DFT results

crystal  space group  system  theory  remark  total magnetic moment per cell [μ_B]  maximum local spin moment [μ_B]
Cd₅HgS₅Se  P31m, #157  neutral Cd vacancy (next to 4 S), 36-atom cell  r2SCAN  doubtful: the moment doesn't fit the electron count, so bands are partly filled on this k-mesh  1.25  0.168
YNbO₄ (yttrium orthoniobate)  P2/c, #13  Ca-on-Y substitution, 1 in 4  TPSS  -  0.947  0.067